## niobium gold carbide Nb2AuC (No. 166)
DFT (r2SCAN) results
elastic constant (C11): 335 GPa
elastic constant (C12): 107 GPa
elastic constant (C13): 148 GPa
elastic constant (C33): 332 GPa
elastic constant (C44): 79.2 GPa
elastic constant (C14): 33.1 GPa

## sodium lead uranium bromide Na2PbUBr8 (No. 10)
r2SCAN+U results
mean electron effective mass: 13.00 electron masses

## La-Rh-Ir compound La4RhIr2 (No. 12)
DFT (r2SCAN) results
electrons per atom (filled shells, La 5d): 2.1
band centre from the Fermi level (filled shells, La 5d): -2.38 eV
electrons per atom (filled shells, La 4f): 0.2
band centre from the Fermi level (filled shells, La 4f): -2.29 eV
electrons per atom (filled shells, Rh 4d): 8.4
band centre from the Fermi level (filled shells, Rh 4d): -2.35 eV

## yttrium cobalt germanide YCoGe3 (No. 107)
DFT (r2SCAN) results
electrons per atom (filled shells, Y 4d): 2.1
band centre from the Fermi level (filled shells, Y 4d): -3.32 eV
electrons per atom (filled shells, Co 3d): 8.0
band centre from the Fermi level (filled shells, Co 3d): -2.12 eV
electrons per atom (filled shells, Ge 4s): 1.4
band centre from the Fermi level (filled shells, Ge 4s): -8.88 eV